DFT results

Task: estimate the r2SCAN result for the (100) surface of Sc5S2 in C2/c, no. 15 (remark: on (100), with the saddle 0.15 eV below the gas).
Answer: ΔE‡_diss from H2(g) (r²SCAN) 0 eV

Task: estimate the r2SCAN result for the (0001) surface of YNi4B in P6/mmm, no. 191 (remark: on the Ni side of (0001), with the saddle 0.27 eV below the gas).
Answer: ΔE‡_diss from H2(g) (r²SCAN) 0 eV

Q: What does r2SCAN give for the (100) surface of ordered In0.75Al0.25P in P-43m, no. 215 (remark: on (100), next to In and P)?
A: The ΔE‡_diss from H2(g) (r²SCAN) is 0.601 eV, the r2SCAN dissociative adsorption energy of H2 (adjacent fragments) is -0.43 eV and the E_TS(H2 dissociation, r²SCAN) is 0.60 eV.

Q: What does r2SCAN give for the (10-10) surface of Sc4AsTe3 in P63/mmc (remark: on (10−10), with the saddle 0.03 eV below the gas)?
A: The ΔE‡_diss from H2(g) (r²SCAN) is 0 eV.

Task: estimate the r2SCAN result for the (0001) surface of CaB2C6 in P6/mmm (remark: on (0001), next to B and Ca).
Answer: ΔE‡_diss from H2(g) (r²SCAN) 0.238 eV, r²SCAN barrier height ΔE‡ for dissociating adsorbed H2 0.45 eV, E_TS(H2 dissociation, r²SCAN) 0.24 eV and r2SCAN dissociative adsorption energy of H2 (adjacent fragments) 0.10 eV

Task: estimate the r2SCAN result for the (111) surface of BaGaAlTe4 in P4/nbm (remark: on (111), next to Ga and Te).
Answer: ΔE‡_diss from H2(g) (r²SCAN) 1.24 eV, r²SCAN barrier height ΔE‡ for dissociating adsorbed H2 1.32 eV, E_TS(H2 dissociation, r²SCAN) 1.24 eV and r2SCAN dissociative adsorption energy of H2 (adjacent fragments) 0.79 eV

Task: estimate the r2SCAN result for the (110) surface of Mg6Ge2Si in Immm (remark: on (110), next to Mg and Si).
Answer: ΔE‡_diss from H2(g) (r²SCAN) 0.914 eV, r2SCAN dissociative adsorption energy of H2 (adjacent fragments) 0.75 eV and E_TS(H2 dissociation, r²SCAN) 0.91 eV

Task: estimate the r2SCAN result for the (210) surface of zinc-blende ZnS in F-43m, no. 216 (remark: on (210), nearest to S and Zn).
Answer: ΔE‡_diss from H2(g) (r²SCAN) 0 eV, r²SCAN barrier height ΔE‡ for dissociating adsorbed H2 0.10 eV and E_TS(H2 dissociation, r²SCAN) 0.00 eV